| crystal | space group | functional | ΔH_f [eV/atom] |
|---|---|---|---|
| Lu4CSe3 | Cmmm | PBEsol | -1.45 |